Compound & Space group & Case & Theory & Remark & Result \\
\hline
EuGa & C2/m & (001) surface, 5.2 Å film & DFT (PBEsol) & - & spin polarization ratio near the Fermi energy 45.06 %; max. atomic spin moment m_s 6.915 μB \\
magnesium lanthanum yttrium nitride MgLa2YN & P4/mmm & neutral lanthanum vacancy, 30-atom supercell, referenced to the pure elements & r2SCAN meta-GGA & - & E_f 2.2 eV \\
(100) ReCs2FBr5 surface & I4mm & slab thickness = 7.5 Å & HSE06 hybrid DFT & not the ground state & max. atomic spin moment m_s 1.664 μB \\
Sc-Ir-Pt compound Sc2IrPt & P4/mmm & - & DFT (PBEsol) & doubtful & D(E) averaged from about 0.2 eV below to about 0.2 eV above E_F 0.459 states/eV per atom \\
Zr2PtSi2 & Immm & (100) surface, 7.6 Å film & HSE06 hybrid DFT & doubtful: it includes the strain energy of another functional's geometry & specific surface energy 2.4 J/m² \\
Hf-Cu-Zn compound Hf3Cu2Zn3 & P-62m & neutral copper on the zinc site, supercell of 24 atoms & r2SCAN meta-GGA & - & mean radial displacement of the defect's first coordination shell (positive outward) -0.026 angstrom; largest displacement of a host atom 0.208 angstrom \\
V-Cr-Ru compound V3Cr2Ru & P4/mmm & - & r2SCAN meta-GGA & - & cell volume per atom 13 Å3/atom \\
Nb8CN4 & P4/mmm & - & r2SCAN+SOC & - & D(E) averaged from about 0.4 eV below to about 0.4 eV above E_F 0.550 states/eV per atom \\
magnesium scandium gold silicide MgScAu2Si2 & P-6m2 & (11-20)-oriented surface, slab thickness = 8.4 Å & PET-OMat-S (machine-learned potential) & - & specific surface energy 1.2 J/m² \\
Nb-Cr-Mn compound Nb2CrMn & Fm-3m & (110)-oriented surface, slab thickness = 6.5 Å & PET-OMat-S (machine-learned potential) & - & specific surface energy 2.4 J/m² \\
Ag3NaK2C6N6 & P-31m & boron substituting for carbon, 1 in every 12 substituted & r2SCAN meta-GGA & - & substitution energy 2.3 eV \\
Pt-Ni-Al compound Pt2Ni3Al5 & P4/mmm & - & r2SCAN+rVV10 & - & theoretical band gap 0.0 eV \\
Ta-Pt compound TaPt8 & I4/mmm & - & WC & doubtful: it includes the strain energy of another functional's geometry & formation energy -0.4 eV/atom \\
aluminum tin oxide Al2SnO5 & Cmcm & neutral aluminum vacancy, supercell of 48 atoms & r2SCAN meta-GGA & - & total spin moment per cell 3 μB; max. atomic spin moment m_s 0.735 μB \\
cadmium indium tin arsenide CdIn2SnAs4 & I-42m & - & r2SCANh & - & theoretical widest gap in the density of states around E_F 0.348 eV; theoretical highest occupied to lowest unoccupied eigenvalue gap 0.348 eV \\
strontium nickel silicide SrNi2Si2 & I4/mmm & - & HSE06 hybrid DFT & - & theoretical band gap 0.0 eV \\